At the rSCAN level, tetragonal RbLiCdS$_{2}$ (I$\bar{4}$m2, No. 119) (remark: doubtful: it includes the strain energy of another functional's geometry) shows a formation energy of -1.2 eV per atom.
According to DFT (PBEsol), tetragonal AuBiOTe (P4/nmm, No. 129) has a density of states within about 0.2 eV of the Fermi level of 0.064 states/eV per atom, a shear modulus (Hill average) of 35.80 GPa, a Young's modulus (Hill average) of 93.65 GPa, an elastic constant C11 of 139.1 GPa, an elastic constant C12 of 70.87 GPa and an elastic constant C13 of 56.79 GPa.
At the rev-vdW-DF2 level, RbLiSe (P4/nmm) (on the lattice of KLiSe) shows a calculated band gap of 2.6 eV.
At the r2SCAN meta-GGA level, L11 PtCu (R-3m) shows a formation energy of -0.2 eV per atom.
According to r2SCAN+SOC, SrRuO3 (I4/mcm) has a calculated band gap of 0.0 eV. In experiments on SrRuO3 (Pnma), the band gap is 0 eV (a metal, no gap).
According to r2SCAN+D4+SOC, tetragonal CdHg$_{3}$Se$_{4}$ (I$\bar{4}$2m, No. 121) (remark: doubtful: it includes the strain energy of another functional's geometry) has a formation energy of -0.4 eV per atom.
At the DD-RSH-CAM level, MgHgS2 (P3m1) (+2.25% uniaxial strain along [1-100]) shows a calculated smallest direct gap of 1.968 eV.
At the AM05 level, CoIn (Pm-3m) shows a volume of 15 Å³ per atom.
At the PET-OMat-S (machine-learned potential) level, Co2WSi3 (P-4m2) shows a lowest optical phonon at the zone centre (negative if imaginary) of 193.2 cm⁻¹.
According to HSE06 hybrid DFT, cubic Sc$_{6}$Sn$_{2}$N (Fm$\bar{3}$m, No. 225) has a density of states within about 0.2 eV of the Fermi level of 0.748 states/eV per atom.
At the SCAN+rVV10 level, RbMgSbI6 (P312) shows a calculated band gap of 2.6 eV.
According to MS-PBEl, monoclinic La$_{2}$Fe$_{2}$Al$_{2}$C (C2/m, No. 12) has a formation energy of -0.2 eV per atom.